Formula	Symmetry	Case	Method	ΔM_tot per vacancy [Bohr magnetons]
Mo₂Te₃Se	P3m1, no. 156	neutral vacant molybdenum site	r2SCAN+rVV10	2
Ti₅ZrC₆	C2/m, no. 12	neutral vacant carbon site	r2SCAN	0.00
Ti₄ScN₅	C2/m, no. 12	neutral vacant nitrogen site	r2SCAN	0.00
palmierite-type V₂Sr₃O₈	-	neutral vacant vanadium site	r2SCAN	1